{"formula": "hexagonal Ga3In2BN6", "sg": "P-6", "xc": "r2SCAN+rVV10", "remark": "doubtful: it includes the strain energy of another functional's geometry", "energy of mixing from InB2N3 and InGa2N3 in the P63/mcm structure [meV/atom]": 85.39}